Computed values

formula; symmetry; system; theory; remark; result
NbHfCN (11-20); R3m; slab thickness = 9.6 Å; LDA; doubtful; average DOS within approximately ±0.2 eV of the Fermi level 0.297 states/eV per atom
CoNiSi2; Pmc21; (010) surface, 5.8 Å film; PBEsol; -; average DOS within approximately ±0.2 eV of the Fermi level 0.747 states/eV per atom
Co2PdSi6; P-3m1; -; LDA; -; average DOS within approximately ±0.2 eV of the Fermi level 0.262 states/eV per atom
titanium; -; (0001) surface slab, approximately 14 Å thick, with Co on the outermost Ti sites; PBE; -; "average DOS within approximately ±0.2 eV of the Fermi level 1.244 states/eV per atom; electron spin polarization in an energy window around EF 12.60 %; highest spin magnetic moment among all atomic sites 1.080 μB"
HgPdMgLi; F-43m; -; PBEsol; -; "average DOS within approximately ±0.2 eV of the Fermi level 0.359 states/eV per atom; average Fermi velocity 9.355 10⁵ m/s"
4H-metallic silver (0001); -; slab thickness = 16.3 Å; r2SCAN+D3(BJ); -; average DOS within approximately ±0.2 eV of the Fermi level 0.276 states/eV per atom
Ni2AsI; P-6m2; (11-20) surface, 7.5 Å film; LDA; -; average DOS within approximately ±0.2 eV of the Fermi level 0.544 states/eV per atom
Ni2GeSi; P21; -; r²SCAN; -; average DOS within approximately ±0.2 eV of the Fermi level 0.344 states/eV per atom
SnCuAg2 (010); P21/m; slab thickness = 6.9 Å; PBEsol; -; average DOS within approximately ±0.2 eV of the Fermi level 0.318 states/eV per atom
MoTi (010); Cmmm; slab thickness = 4.7 Å; LDA; -; average DOS within approximately ±0.2 eV of the Fermi level 1.137 states/eV per atom
ZnCuSe2 (11-20); R3m; slab thickness = 3.9 Å; r²SCAN; -; average DOS within approximately ±0.2 eV of the Fermi level 0.797 states/eV per atom
WC-type molybdenum mononitride (11-20); -; slab thickness = 4.3 Å; LDA; -; average DOS within approximately ±0.2 eV of the Fermi level 0.706 states/eV per atom
SrSnP; -; (100) film, about 9 Å thick (on the ordered crystal's own axes), with Sb for the outermost Sn; PBEsol; -; average DOS within approximately ±0.2 eV of the Fermi level 0.448 states/eV per atom
NiTi; -; (010) film, about 10 Å thick, with Pd for the outermost Ni; LDA (VWN); -; average DOS within approximately ±0.2 eV of the Fermi level 1.302 states/eV per atom
MoTiSi4; F222; -; PBE; -; average DOS within approximately ±0.2 eV of the Fermi level 0.360 states/eV per atom
tungsten monophosphide (11-20); P-6m2; slab thickness = 11.2 Å; rVV10; -; average DOS within approximately ±0.2 eV of the Fermi level 0.566 states/eV per atom